Computed values

transition-state theory on r²SCAN+rVV10 (no better than guessing on published processes) predicts that the initial uptake of tricarbonyl(2,3-dimethylbutadiene)ruthenium after the inhibitor (dimethylamino)trimethylsilane (100 Pa; a full layer wherever it stays) on bare Ru(0001) against amorphous Si3N4 having 4.3 NH2 and 4.3 NH sites per nm² (partial pressure of the precursor: 10 Pa) (remark: this method missed its lab check on sticking probabilities; first steps on ideal surfaces, not a film's selectivity; one patch of a glass that a learned potential made; the slab has a lower form; this approach missed its lab check on selectivity; uptake on Ru(0001) is rough) has a log10 of the uptake rate ratio of Ru(0001) to Si3N4 at 150 °C of 2.9, a log10 of the uptake rate ratio of Ru(0001) to Si3N4 at 250 °C of 1.8 and a log10 of the uptake rate ratio of Ru(0001) to Si3N4 at 350 °C of 1.2.